Task: estimate the LAK result for rhombohedral CsIn4I5 [R-3m].
Answer: hole effective mass (harmonic mean over directions) 0.605 m₀

Q: What does PET-MAD-S 1.6 (machine-learned potential) give for trigonal InAl3PAs3 [P3m1]?
A: The B0 is 68 GPa.

Task: estimate the PET-OMat-S (machine-learned potential) result for CaCuBi [P63mc].
Answer: V/N 24 Å³/atom

Q: What does DFT (LDA) give for HfTa2VO8 [C222] (at 12 GPa)?
A: The density of electronic states g(E) within roughly 0.4 eV on either side of the Fermi level is 0.326 states/eV per atom, the spin polarization near the Fermi level is 78.59 % and the maximum site-projected spin moment is 1.707 μB.

Task: estimate the WC result for hexagonal HfPo [P63/mmc].
Answer: Debye temperature from elastic wave velocities 228.4 K

Q: What does PBEsol+D3 give for C9H7P3 [P-1] (+1% biaxial strain in the (001) plane)?
A: The computed minimum vertical band gap is 1.356 eV.

Q: What does mBEEF give for cubic PdAgZnTl [F-43m]?
A: The density of electronic states g(E) within roughly 0.2 eV on either side of the Fermi level is 0.342 states/eV per atom and the mean Fermi velocity ⟨vF⟩ is 9.926 10⁵ m/s.

Task: estimate the DFT-r2SCAN result for orthorhombic SrCu3InS4 [Ama2].
Answer: lattice parameter along the a axis 10.43 Å, length of lattice vector b 10.54 Å, unit-cell edge length c 6.620 Å, ρ_calc 4.758 g/cc and average nearest-neighbor distance 2.395 Å

Q: What does CAM-B3LYP give for tetragonal ordered CdSe0.2Te0.8 [I-4m2] (remark: without LO-TO splitting)?
A: The maximum zone-center phonon frequency (no LO-TO splitting) is 177 cm-1.

Task: estimate the DFT-r2SCAN result for tetragonal Fe6Cu3PdNi2 [P4/mmm] ((001) in-plane biaxial strain of -2.25%).
Answer: computed band gap Eg 0.0 eV

Task: estimate the DFT (LDA) result for Zr4IrZn3 [Pmmm].
Answer: computed band gap Eg 0.0 eV

Task: estimate the DFT-HSE06 result for orthorhombic Sc2TaCo [Imm2] (remark: without LO-TO splitting).
Answer: maximum zone-center phonon frequency (no LO-TO splitting) 281 cm-1

Q: What does MS-PBEl give for TiMn2Fe5 [I4/mmm] (at 10 GPa) (remark: doubtful)?
A: The density of electronic states g(E) within roughly 0.2 eV on either side of the Fermi level is 0.739 states/eV per atom, the spin polarization near the Fermi level is -0.25 % and the maximum site-projected spin moment is 1.627 μB.

Q: What does DFT-PBEsol give for InGa4P2As3 [Imm2]?
A: The V/N is 23 Å³/atom.

Task: estimate the PBEsol+D3 result for Ga2SbAs [Pmn21] (remark: doubtful: it includes the strain energy of another functional's geometry).
Answer: energy relative to the Cmmm ordering 8.064 meV/atom

Q: What does DFT-r2SCAN give for tetragonal Bi2FeAlO6 [P4/mmm]?
A: The density of electronic states g(E) within roughly 0.2 eV on either side of the Fermi level is 0.025 states/eV per atom, the spin polarization near the Fermi level is 72.94 % and the maximum site-projected spin moment is 4.144 μB.